DFT results

low-density amorphous InGaZnO4 (4.75 g/cm³), O atom (bonded to 2 In and 1 Ga; 3.94 Å from the defect) at interstitial H (charge -1; as a hydroxyl; nearest metals Zn at 2.3 Å, In at 2.6 Å, In at 2.7 Å, In at 2.8 Å and Ga at 2.9 Å) by r2SCAN meta-GGA (remark: such values missed their lab check; a learned potential made the glass; metals trap two of the electrons, and in HSE06 such forms are almost never as stable as charge +1; includes a lasting rearrangement of the glass) → oxygen-17 quadrupolar coupling C_Q 4.22 MHz, asymmetry parameter η of the electric field gradient tensor 0.56
amorphous In-Ga-O with In:Ga = 3:1, O atom (bonded to 2 In and 1 Ga at 1.81 to 2.13 Å), pristine structure from quench run 1 by LAK on r2SCAN geometries (remark: such values missed their lab check; a learned potential made the glass) → oxygen-17 quadrupolar coupling C_Q 4.68 MHz
amorphous In-Ga-Zn oxide (In:Ga:Zn = 1:4:1), O atom (bonded to 1 In and 2 Ga at 1.86 to 2.06 Å), defect-free, quenched sample 2 by HSE06 on r2SCAN geometries (remark: such values missed their lab check; a learned potential made the glass) → oxygen-17 quadrupolar coupling C_Q 5.98 MHz
amorphous oxide with a metal composition of In:Ga:Zn = 2:1:2, O atom (bonded to 2 In, 1 Ga and 1 Zn; 3.56 Å from the defect) at an O vacancy (charge +2; the missing O was bonded to 2 In and 2 Zn; nearest metals In at 2.4 Å, Zn at 2.7 Å, In at 2.8 Å, Zn at 3.2 Å and In at 3.6 Å) by r2SCAN meta-GGA (remark: such values missed their lab check; a learned potential made the glass; includes a lasting rearrangement of the glass) → oxygen-17 quadrupolar coupling C_Q 1.73 MHz, asymmetry parameter η of the electric field gradient tensor 0.46
amorphous In-Ga-Zn oxide (In:Ga:Zn = 3:1:2), O atom (bonded to 2 Ga and 1 Zn; 2.70 Å from the defect) at an O vacancy (charge 0; the missing O was bonded to 1 In, 1 Ga and 2 Zn; nearest metals Ga at 1.7 Å, In at 1.9 Å, Zn at 2.4 Å, Zn at 2.9 Å and Zn at 2.9 Å) by LAK on r2SCAN geometries (remark: such values missed their lab check; a learned potential made the glass; includes a lasting rearrangement of the glass) → oxygen-17 quadrupolar coupling C_Q 3.99 MHz
amorphous In-Zn-O with In:Zn = 1:3, O atom (bonded to 1 In and 3 Zn at 1.95 to 2.09 Å), pristine structure from quench run 3 by HSE06 on r2SCAN geometries (remark: such values missed their lab check; a learned potential made the glass) → oxygen-17 quadrupolar coupling C_Q 2.06 MHz
amorphous Ga-Zn-O with Ga:Zn = 2:1, O atom (bonded to 2 Ga and 1 Zn; 2.94 Å from the defect) at an O vacancy holding one H (charge +1; as H on metal; the missing O was bonded to 2 Ga and 1 Zn; nearest metals Ga at 1.8 Å, Zn at 2.0 Å, Ga at 2.5 Å, Zn at 3.1 Å and Ga at 3.3 Å) by LAK on r2SCAN geometries (remark: such values missed their lab check; a learned potential made the glass) → oxygen-17 quadrupolar coupling C_Q 5.60 MHz
amorphous In2O3, O atom (bonded to 3 In; to 4 In without the defect; 3.66 Å from the defect) at an O vacancy holding two H (charge +2; as one H on metal and a hydroxyl; the missing O was bonded to 4 In; nearest metals In at 2.1 Å, In at 2.5 Å, In at 2.8 Å, In at 2.9 Å and In at 3.5 Å) by LAK on r2SCAN geometries (remark: such values missed their lab check; a learned potential made the glass) → oxygen-17 quadrupolar coupling C_Q 2.07 MHz
amorphous oxide with a metal composition of In:Ga:Zn = 3:1:1, O atom (neighbours In at 2.12 Å (which has 6 O), In at 2.14 Å (6 O), In at 2.18 Å (5 O), In at 2.28 Å (4 O); 3.66 Å from the defect) at an O vacancy (charge 0; the missing O was bonded to 3 In; nearest metals In at 1.7 Å, In at 2.0 Å, In at 2.6 Å, Zn at 3.3 Å and In at 3.6 Å) by r2SCAN meta-GGA (remark: such values missed their lab check; a learned potential made the glass) → oxygen-17 quadrupolar coupling C_Q -1.14 MHz, asymmetry parameter η of the electric field gradient tensor 0.63
amorphous oxide with a metal composition of In:Ga:Zn = 2:1:1, O atom (bonded to 1 In, 1 Ga and 1 Zn; 2.99 Å from the defect) at an O vacancy (charge +2; the missing O was bonded to 1 In, 1 Ga and 2 Zn; nearest metals Zn at 1.9 Å, In at 2.4 Å, Zn at 2.8 Å, Ga at 2.8 Å and Ga at 3.6 Å) by r2SCAN meta-GGA (remark: such values missed their lab check; a learned potential made the glass; includes a lasting rearrangement of the glass) → oxygen-17 quadrupolar coupling C_Q 5.49 MHz, asymmetry parameter η of the electric field gradient tensor 0.14
amorphous In-Ga-Zn oxide (In:Ga:Zn = 1:3:6), O atom (neighbours Zn at 1.88 Å (which has 3 O), Ga at 1.97 Å (4 O), Zn at 2.04 Å (4 O), Zn at 2.07 Å (4 O); 2.38 Å from the defect) at an O vacancy (charge +2; the missing O was bonded to 1 Ga and 3 Zn; nearest metals Ga at 2.1 Å, Zn at 2.4 Å, Zn at 2.4 Å, Zn at 2.6 Å and Zn at 2.9 Å) by LAK on r2SCAN geometries (remark: such values missed their lab check; a learned potential made the glass; includes a lasting rearrangement of the glass) → oxygen-17 quadrupolar coupling C_Q 1.48 MHz, asymmetry parameter η of the electric field gradient tensor 0.25
amorphous Ga2O3, O atom (bonded to 4 Ga; 2.90 Å from the defect) at an O vacancy (charge +2; the missing O was bonded to 3 Ga; nearest metals Ga at 2.3 Å, Ga at 2.4 Å, Ga at 2.7 Å, Ga at 3.0 Å and Ga at 3.3 Å) by r2SCAN meta-GGA (remark: such values missed their lab check; a learned potential made the glass) → oxygen-17 quadrupolar coupling C_Q 3.12 MHz, asymmetry parameter η of the electric field gradient tensor 0.53
amorphous oxide with a metal composition of In:Ga:Zn = 1:1:2, O atom (bonded to 1 In, 1 Ga and 2 Zn; 3.75 Å from the defect) at an O vacancy (charge +2; the missing O was bonded to 2 In and 1 Ga; nearest metals In at 2.2 Å, Ga at 2.5 Å, In at 2.5 Å, Zn at 3.4 Å and In at 3.9 Å) by r2SCAN meta-GGA (remark: such values missed their lab check; a learned potential made the glass; includes a lasting rearrangement of the glass) → oxygen-17 quadrupolar coupling C_Q -2.05 MHz, asymmetry parameter η of the electric field gradient tensor 0.81
amorphous oxide with a metal composition of In:Ga:Zn = 4:1:1, O atom (neighbours In at 2.07 Å (which has 5 O), In at 2.10 Å (5 O), In at 2.12 Å (4 O), In at 2.53 Å (6 O); 2.79 Å from the defect) at an O vacancy holding two H (charge 0; as two H on metals; the missing O was bonded to 4 In; nearest metals In at 2.2 Å, In at 2.2 Å, In at 2.2 Å, In at 2.3 Å and In at 3.7 Å) by HSE06 on r2SCAN geometries (remark: such values missed their lab check; a learned potential made the glass; includes a lasting rearrangement of the glass) → oxygen-17 quadrupolar coupling C_Q 2.90 MHz, asymmetry parameter η of the electric field gradient tensor 0.64
amorphous oxide with a metal composition of In:Ga:Zn = 4:2:3, O atom (bonded to 2 In, 1 Ga and 1 Zn; 3.65 Å from the defect) at interstitial H (charge -1; as a hydroxyl; nearest metals Zn at 2.7 Å, Ga at 2.7 Å, Zn at 2.7 Å, In at 2.8 Å and In at 3.0 Å) by r2SCAN meta-GGA (remark: such values missed their lab check; a learned potential made the glass; metals trap two of the electrons, and in HSE06 such forms are almost never as stable as charge +1; includes a lasting rearrangement of the glass) → oxygen-17 quadrupolar coupling C_Q -1.48 MHz, asymmetry parameter η of the electric field gradient tensor 0.63
amorphous In-Ga-O with In:Ga = 1:1, O atom (bonded to 3 In and 1 Ga; 3.05 Å from the defect) at an O vacancy holding one H (charge +1; as H on metal; the missing O was bonded to 4 In; nearest metals In at 2.2 Å, In at 2.3 Å, In at 2.4 Å, In at 2.5 Å and In at 3.7 Å) by LAK on r2SCAN geometries (remark: such values missed their lab check; a learned potential made the glass) → oxygen-17 quadrupolar coupling C_Q 1.71 MHz